First-principles data

At the optB88-vdW level, Co2GaAl (No. 225) shows a density of states within about 0.2 eV of the Fermi level of 0.628 states/eV per atom, a mean Fermi velocity of 2.717 10⁵ m/s, a Drude plasma energy (mean over directions) of 4.118 eV and a resistivity times mean free path, ρλ (mean over directions) of 15.31 10⁻¹⁶ Ω m².
According to r2SCAN, B2 titanium aluminide has a density of states within about 0.2 eV of the Fermi level of 0.957 states/eV per atom and a mean Fermi velocity of 3.143 10⁵ m/s.
According to PBEsol, Ta2Ti2GeSi (No. 99) has a density of states within about 0.2 eV of the Fermi level of 0.562 states/eV per atom.
At the r2SCAN level, B2 PdAl (+2.4% (001) biaxial strain, out-of-plane dimension fixed) shows a density of states within about 0.2 eV of the Fermi level of 0.309 states/eV per atom, a mean Fermi velocity of 10.90 10⁵ m/s, an energy relative to the unstrained cell of 16.61 meV/atom and a mean in-plane stress, positive in tension of 7.463 GPa.
At the r2SCAN level, TaPd2Ni (P4/mmm) shows a density of states within about 0.2 eV of the Fermi level of 1.167 states/eV per atom, a mean Fermi velocity of 2.152 10⁵ m/s, a spin polarisation near the Fermi level of 49.17 % and a largest spin moment on one atom of 0.349 μB.
At the HISS level, CrFe2Pd2 (I4/mmm) (remark: doubtful: the cell isn't fully relaxed) shows a density of states within about 0.2 eV of the Fermi level of 0.400 states/eV per atom, a spin polarisation near the Fermi level of -34.94 % and a largest spin moment on one atom of 4.140 μB.
According to LAK, RhCuAl2 (No. 186) has a density of states within about 0.2 eV of the Fermi level of 0.381 states/eV per atom.
According to optB88-vdW, PtRuCuAl (P42/mmc) has a density of states within about 0.2 eV of the Fermi level of 1.010 states/eV per atom, a spin polarisation near the Fermi level of -7.91 % and a largest spin moment on one atom of 0.266 μB.